DFT results

We ran r2SCAN on trigonal S1 Zn1 in P3m1 and found that its mean on site force constant (Zn) is 113 N/m and its mean on site force constant (S) is 156 N/m.

We ran r2SCAN on monoclinic Hg6 O7 Si2 in C2/m and found that its mean on site force constant (Hg) is 141 N/m, its mean on site force constant (Si) is 676 N/m and its mean on site force constant (O) is 271 N/m.

We ran r2SCAN+U on monoclinic Fe1 Li1 O6 Si2 in P21/c and found that its mean on site force constant (Li) is 46 N/m, its mean on site force constant (Fe) is 274 N/m, its mean on site force constant (Si) is 735 N/m and its mean on site force constant (O) is 333 N/m.

When orthorhombic CaZrO3 in Pnma is calculated with r2SCAN, the mean on site force constant (Ca) is 119 N/m, the mean on site force constant (Zr) is 354 N/m and the mean on site force constant (O) is 174 N/m.

We ran r2SCAN+rVV10 on rhombohedral As1 Ge1 in R3m and found that its mean on site force constant (Ge) is 192 N/m and its mean on site force constant (As) is 155 N/m.

When sulvanite Cu3NbS4 is calculated with r2SCAN, the mean on site force constant (Cu) is 76 N/m, the mean on site force constant (Nb) is 428 N/m and the mean on site force constant (S) is 157 N/m.

We ran r2SCAN+U on Ba3Hf2MoO9 in C2/m and found that its mean on site force constant (Ba) is 102 N/m, its mean on site force constant (Hf) is 365 N/m, its mean on site force constant (Mo) is 417 N/m and its mean on site force constant (O) is 171 N/m.

We ran r2SCAN on rhombohedral B2 In1 O6 Y1 in R-3 and found that its mean on site force constant (Y) is 212 N/m, its mean on site force constant (In) is 265 N/m, its mean on site force constant (B) is 617 N/m and its mean on site force constant (O) is 323 N/m.

We ran r2SCAN on orthorhombic Bi1 Ir1 O8 Sc2 in Cmmm and found that its mean on site force constant (Bi) is 392 N/m, its mean on site force constant (Sc) is 213 N/m, its mean on site force constant (Ir) is 714 N/m and its mean on site force constant (O) is 205 N/m.

We ran r2SCAN on LuRhO3 perovskite and found that its mean on site force constant (Lu) is 216 N/m, its mean on site force constant (Rh) is 479 N/m and its mean on site force constant (O) is 218 N/m.

We ran r2SCAN on HfV4S8 in P63/mmc and found that its mean on site force constant (Hf) is 172 N/m, its mean on site force constant (V) is 244 N/m and its mean on site force constant (S) is 167 N/m.

We ran r2SCAN on hexagonal B2 Ir3 Y1 in P6/mmm and found that its mean on site force constant (Y) is 110 N/m, its mean on site force constant (Ir) is 230 N/m and its mean on site force constant (B) is 147 N/m.

When rhombohedral Rb1 S2 Sc1 in R-3m is calculated with r2SCAN, the mean on site force constant (Rb) is 41 N/m, the mean on site force constant (Sc) is 121 N/m and the mean on site force constant (S) is 101 N/m.

We ran r2SCAN on orthorhombic Cu2 O5 Sr3 in Immm and found that its mean on site force constant (Sr) is 129 N/m, its mean on site force constant (Cu) is 213 N/m and its mean on site force constant (O) is 129 N/m.

We ran r2SCAN on Na6CeO5 in I4mm and found that its mean on site force constant (Na) is 65 N/m, its mean on site force constant (Ce) is 311 N/m and its mean on site force constant (O) is 115 N/m.

When BaB2S4 in R-3c is calculated with r2SCAN+rVV10, the mean on site force constant (Ba) is 60 N/m, the mean on site force constant (B) is 322 N/m and the mean on site force constant (S) is 203 N/m.